Computed values

Ni12CuGa3 (space group P4/mmm) by DFT-r2SCAN => shortest Ni–Cu distance 2.47 Å, Ni–Ni nearest-neighbor distance 2.47 Å, shortest Ni–Ga distance 2.50 Å
CaPbSiO5 (space group C2/c) by DFT-HSE06 => theoretical band gap 3.3 eV
Zr3Ni2Zn3 (space group P-62m) by DFT-r2SCAN => Zr 4d electron count per atom (filled states) 3.4, occupied Zr 4d band centre relative to E_F -2.22 eV, Ni 3d electron count per atom (filled states) 8.8, occupied Ni 3d band centre relative to E_F -2.55 eV, Zn 3d electron count per atom (filled states) 9.9, occupied Zn 3d band centre relative to E_F -7.25 eV
Ti6FePd (space group C2/m) by DFT-r2SCAN => Bader volume averaged over Ti sites 13.7 Å3, Bader volume averaged over Fe sites 18.6 Å3, Bader volume averaged over Pd sites 23.9 Å3
Sc8PdAu2 (space group C2/m) by DFT-r2SCAN => C46 0.6 GPa
VFe2Zn (space group P4/mmm) by DFT-r2SCAN => reflectance at 450 nm 56 %, reflectance at 550 nm 60 %, reflectance at 633 nm 61 %, reflectance at 650 nm 60 %
arsenopyrite (iron arsenic sulfide) by DFT-r2SCAN => m_e* 3.00 m_0
Na4GeO3 (space group Cc) by r2SCAN shifted to the HSE06 gap => refractive index n along [010] at λ = 589 nm 1.92, index of refraction at 589 nm along a principal axis tilted 24° from a 1.93, refractive index n for 589 nm light polarised at 44° to the c axis 1.96
Mo4Fe25 (space group I-43m) by DFT-r2SCAN => Mo 4d partial density of states at the Fermi level per eV per Mo atom 1.03, Fe 3d partial density of states at the Fermi level per eV per Fe atom 0.85
LaNiSi3 (space group Cmmm) by DFT-r2SCAN => Si 3p electron count per atom (filled states) 2.8, occupied Si 3p band centre relative to E_F -3.42 eV
TiPtCuAu (space group I-4m2) by DFT-r2SCAN => dip position in the reflection spectrum 440 nm, reflectance at the local minimum of the reflection spectrum 52 %
RbLi2InBr6 (space group R-3) by r2SCAN+rVV10 => ΔE_f -1.5 eV/atom
L10 PdPt by DFT-r2SCAN => site-averaged Pd spin moment (incl. induced contributions) 0.34 μ_B, site-averaged Pt spin moment (incl. induced contributions) 0.37 μ_B
Y2MgPd (space group P4/mmm) by DFT-r2SCAN => absorption cross section per particle volume (C_abs/V) for a small sphere immersed in water, 400 to 700 nm 28 μm²/μm³, absorption cross section per particle volume (C_abs/V) for a small sphere immersed in water, 700 to 1350 nm 7.3 μm²/μm³
Ba2RhZrO6 (space group Fm-3m) by DFT-r2SCAN => bulk elastic modulus 171 GPa
CaMg2Ga4 (space group C2/c) by DFT-r2SCAN => interband contribution to ε_2 at 3 eV 18, interband contribution to ε_2 at 5 eV 4.9